Calculated properties

| crystal | case | method | result |
|---|---|---|---|
| the reactant complex of the gas-phase protolysis WBr3F2 + HF → WBr2F3 + HBr | doublet | ωB97X-D3(BJ) | W-Br bond length (bond that breaks during the reaction) 2.50 Å; tungsten-bromine bond order from Mayer analysis for the bond that the reaction breaks 0.88; H-F bond length (bond that breaks during the reaction) 0.95 Å; hydrogen-fluorine bond order from Mayer analysis for the bond that the reaction breaks 0.87; W–F separation for the bond created by the reaction 2.35 Å; bond order (Mayer) of the W–F bond formed on going from reactants to products 0.24 |
| gas-phase reaction WBr5 + HCl → WBr4Cl + HBr | - | ωB97X-D3(BJ) | internuclear separation of the reacting W–Br bond in the first reactant 2.39 Å; W–Br Mayer bond order in the first reactant (reacting bond) 1.20; net charge on the W atom in reactant 1 by Hirshfeld partitioning 0.39 e; second reactant's reacting H–Cl bond length 1.28 Å; MBO(H–Cl) for the reacting bond in the second reactant 0.99 |